Simulation summary

otherwise H-passivated Ge(001)-2×1 surface, reaction Si2H6(g) → SiH3* + SiH3* (dissociative adsorption; SiH3 goes to the Ge atom and SiH3 to the B atom) at the two atoms of one dimer (bare Ge and bare B), in-plane supercell area 2.56 nm² | r²SCAN+rVV10 (remark: its electronic state is in doubt) | interatomic distance of the newly created Si-Ge bond in the reaction product: 2.38 Å | interatomic distance of the newly created Si-B bond in the reaction product: 2.00 Å